First-principles data

When a Bi_Si center in diamond cubic Si (Fd-3m) (charge 0, spin 1/2, about Td symmetry, nucleus: Si with 4 Si at 2.36 Å, 4.48 Å from the atom with the most spin, mean of 6 alike) is calculated with PBEsol on HSE06 geometries (remark: the cell is far too small for this state), the net spin on the atom (in its Voronoi cell) is 0.003 electrons.